{"formula": "Rb2TlTaSe4", "sg": "I-42m", "xc": "TM", "volume per atom [Å³/atom]": 33}
{"formula": "Ta5W", "sg": "P-3m1", "xc": "r²SCAN", "unit-cell edge length a [Å]": 4.635, "unit-cell edge length c [Å]": 5.679, "ρ_calc [g/cc]": 17.11, "⟨d_NN⟩ [Å]": 2.824, "min. Ta–1NN distance [Å]": 2.823, "longest Ta–neighbour distance in the first coordination sphere [Å]": 3.305}
{"formula": "AuBiF4", "sg": "I41/amd", "xc": "HSE12s", "remark": "without LO-TO splitting", "highest optical phonon frequency at Γ [1/cm]": 419}
{"formula": "NiCoGeSi3", "sg": "R3m", "case": "+0.8% [0001] uniaxial strain", "xc": "vdW-DF2", "calculated energy band gap [eV]": 0.0}
{"formula": "Pd2CuMg", "sg": "P4/mmm", "case": "lattice parameters set to MgPtPd2 values", "xc": "r²SCAN", "average DOS within approximately ±0.2 eV of the Fermi level [states/eV per atom]": 0.390, "Fermi-surface average of v_F [10⁵ m/s]": 6.933}
{"formula": "Hf4SiC2S", "sg": "P-6m2", "xc": "PET-OMat-S (machine-learned potential)", "stiffness matrix element C44 [GPa]": 123.8, "Voigt-Reuss-Hill Poisson ratio ν_VRH": 0.237, "polycrystalline longitudinal elastic wave velocity v_l [km/s]": 5.290, "transverse sound velocity v_t of the polycrystalline aggregate [km/s]": 3.106, "Θ_D (elastic) [K]": 412.8}
{"formula": "CdCuAgGeSe4", "sg": "I-4", "xc": "Hartree-Fock", "calculated energy band gap [eV]": 7.1}
{"formula": "BaSn2", "sg": "P63/mmc", "xc": "GGA-PBEsol", "phonon-limited basal-plane resistivity at 300 K [μΩ-cm]": 67.03, "phonon resistivity ρ_ph parallel to c at T = 300 K [μΩ-cm]": 82.88, "λ": 0.299, "mean free path of electrons at 300 K [nm]": 7.814}